Computed values

H2 adsorbed on clean TiN (100) facet (1.16 nm² slab cell, gas phase at 10 Pa) was studied in transition-state theory on rev-vdW-DF2//r2SCAN+rVV10 (remark: not checked against measurements), where its log10 of the equilibrium fractional coverage by the intact molecule, ignoring reactions (250 °C) equals -8.7. Within transition-state theory on r2SCAN+rVV10, the reaction Hf-O-H* + LaCp3 → Hf-O-La(C5H5)2* + CpH (next cycle's ligand exchange; following O-H* + HfCl4 → O-HfCl3* + HCl and then O-HfCl3* + H2O → O-HfCl2(OH)* + HCl and then O-HfCl2(OH)* + H2O → O-HfCl(OH)2* + HCl and then O-HfCl(OH)2* + H2O → O-Hf(OH)3* + HCl; the grafted Hf is bonded to one O and one OH of the surface) on α-cristobalite SiO2(101) with single silanols (one OH per surface Si) at 4.9 per nm² (1.63 nm² slab cell) (remark: this method missed its lab check on barriers; the products lie above the transition state) is found to have a log10 of the rate constant of crossing the barrier in s⁻¹ (from the adsorbed state, 100 °C) of 4.6, a log10 of the rate constant of crossing the barrier in s⁻¹ (from the adsorbed state, 200 °C) of 6.2, a log10 of the rate constant of crossing the barrier in s⁻¹ (from the adsorbed state, 300 °C) of 7.3 and a log10 of the rate constant of crossing the barrier in s⁻¹ (from the adsorbed state, 400 °C) of 8.1. Within r2SCAN+rVV10, the initially bare (-111) surface of monoclinic HfO2 with sulfur replacing 6.9 oxygen atoms per square nanometer (lateral cell area of 1.31 nm²) (remark: a rebuilt layer, which a real surface needn't reach; from a provisional projection) is found to have a mean S-Hf ICOHP (added S bonded to 3 Hf) of -3.83 eV and a mean S-Hf bond order ICOBI (added S bonded to 3 Hf) of 0.66. threefold-coordinated Si with back bonds to one Ge, one O and one Si near the interface of HfO2/SiO2 on Si-strained Si0.5Ge0.5(001) (0.7 Å into the Si0.5Ge0.5 from interface 1, the upper (001) face of Si0.5Ge0.5 against SiO2, total charge 0, reaction: Si• + HF → Si-F + H) was studied in RPBE + transition-state theory with a kT/h prefactor (remark: one path at one site in one model; the released atom ends up bonded, not free; not checked against measurements), where its log10 of the zero-point-corrected forward rate per second (at 125 °C) equals 3.3 and its log10 of the zero-point-corrected forward rate per second (at 400 °C) equals 7.5.